formula	method	remark	hole barrier from the bottom layer into the top layer [eV]
2D heterostructure WTeS/phosphorene	r²SCAN+rVV10 with HSE06 band edges	this method failed a lab check: barrier for holes	0.638
2D heterostructure WSi2N4/WTe2	r²SCAN+rVV10 with HSE06 band edges	this method failed a lab check: barrier for holes	1.02
2D heterostructure CdBr2/MoSTe	r²SCAN+rVV10 with HSE06 band edges	this method failed a lab check: barrier for holes	3.18
2D heterostructure SbI3/Bi2Te3	r²SCAN+rVV10 with HSE06 band edges	this method failed a lab check: barrier for holes	0.821
2D heterostructure PtSTe/HfS3	r²SCAN+rVV10 with HSE06 band edges	this method failed a lab check: barrier for holes	-1.54
2D heterostructure YOI/PtSeS	r²SCAN+rVV10 with HSE06 band edges	this method failed a lab check: barrier for holes	0.170
WSeS on Sb2Te3	r²SCAN+rVV10 with HSE06 band edges	this method failed a lab check: barrier for holes	0.701
2D heterostructure MoSeTe/InSe	r²SCAN+rVV10 with HSE06 band edges	this method failed a lab check: barrier for holes	-1.42